Simulation summary

cubic copper [Fm-3m, #225], antimony as a solute on the (111) face, unreconstructed Cu(557), A steps ({100} microfacets), 12.4 Å wide terraces, 1 Sb atom per 7.6 Å of step edge, with respect to Sb replacing a first-layer Cu atom in the middle of the terrace; RPBE on rescaled PBEsol geometries (remark: not checked against measurements); relative energy of the solute on a step-edge Cu lattice site: -0.37 eV; substitutional site energy at a surface-layer Cu position at the step bottom: 0.38 eV; site energy E_site as an adatom attached to the step edge (bulk reference for the extra host Cu atom): -0.21 eV; E_site (solute adatom on the terrace, μ_Cu = E_bulk per atom): 0.48 eV
perovskite-phase BaTiO3 with Sr occupying 1 of the Ba sites and Hf occupying 1 of the Ti sites in 8 formula units, one quasi-random atomic arrangement, lattice vectors frozen at their stress-free values, symmetry R3m, pseudo-cubic axes a, b, c from shortest to longest, one domain at 0 K; DFT-PBEsol (remark: the same calculation in r2SCAN+rVV10 missed its lab check; the cell is polar, so this may be a frozen ferroelectric's response); relative permittivity εr in the c direction from the D–E chord between ±1 MV/cm: 51.6; dielectric polarization induced by a c-axis bias of 1 MV/cm of the stiffer polarity: 3.78 μC/cm2; Wst at 1 MV/cm (along c, stiffer sense): 1.82 J/cm³; electric polarisation induced by a 1 MV/cm field in the more polarisable sense of the c axis: 5.18 μC/cm2; electrostatic energy density stored under a field of 1 MV/cm applied in the softer sense of the c axis: 2.82 J/cm³